Simulation summary

gadolinium sesquitelluride (Gd₂Te₃) (Pnma), (001) slab, 11.6 Å thick by HSE06 → largest atomic spin magnetic moment 6.913 μB